Calculated properties

## Ba<sub>2</sub>UO<sub>2</sub>(PO<sub>4</sub>)<sub>2</sub>(001) (No. 2), outermost layer P, subsurface O, from the bulk band edges
DFT-HSE06 results
valence band maximum below the vacuum level: 8.83 eV

## Ir₂NbScSb₂ (Pmn2₁, No. 31), (001)-oriented surface, a half-occupied layer of Ir termination above ScSb, from the bulk band edges
DFT-r2SCAN results
valence band maximum below the vacuum level: 4.11 eV

## wurtzite-derived Mg2SbN3 (Cmc21), (010) surface, ending in Mg2SbN3 over Mg2SbN3, from the bulk band edges
DFT-r2SCAN results
valence band maximum below the vacuum level: 5.43 eV

## Y<sub>2</sub>VO<sub>4</sub>(PO<sub>4</sub>) (No. 119), (310) face, outermost layer O, subsurface O, YVO (out of YVO<sub>2</sub>) and O, from the bulk band edges
DFT-HSE06 results
valence band maximum below the vacuum level: 8.80 eV

## PbSb<sub>2</sub>Te<sub>4</sub>(0001) (No. 166), outermost layer Te, subsurface Sb, from the bulk band edges
r2SCAN+rVV10 results
valence band maximum below the vacuum level: 4.80 eV

## Cu<sub>2</sub>Al<sub>2</sub>Te<sub>3</sub>S(11-1) (No. 5), outermost layer Al, subsurface Te, from the bulk band edges
r2SCAN+rVV10 results
valence band maximum below the vacuum level: 5.03 eV

## lead tin telluride (PbSnTe<sub>2</sub>) (No. 123), (001) face, outermost layer PbTe, subsurface SnTe, from the bulk band edges
r2SCAN+rVV10 results
valence band maximum below the vacuum level: 3.62 eV

## tungsten oxide (WO<sub>3</sub>) (No. 113), (100) face, outermost layer half a layer of O, subsurface half a layer of O and W, from the bulk band edges
DFT-HSE06 results
valence band maximum below the vacuum level: 8.60 eV

## Ba<sub>2</sub>FeSbS<sub>5</sub>(100) (No. 62), outermost layer S, subsurface Sb, from the bulk band edges
r2SCAN+rVV10 results
valence band maximum below the vacuum level: 5.83 eV

## Na<sub>4</sub>P<sub>4</sub>O<sub>8</sub>N<sub>4</sub>H<sub>4</sub>·2H<sub>2</sub>O(10-1) (No. 15), outermost layer H, subsurface H, NaO and O, from the bulk band edges
DFT-HSE06 results
valence band maximum below the vacuum level: 7.05 eV

## zinc titanium oxide (Zn<sub>2</sub>Ti<sub>3</sub>O<sub>8</sub>) (No. 212), (210) face, outermost layer O, subsurface Zn and TiO<sub>3</sub>, from the bulk band edges
DFT-r2SCAN results
valence band maximum below the vacuum level: 7.62 eV

## tin iridium sulfide (SnIrS) (No. 14), (100) face, outermost layer S, subsurface Ir, from the bulk band edges
DFT-r2SCAN results
valence band maximum below the vacuum level: 5.00 eV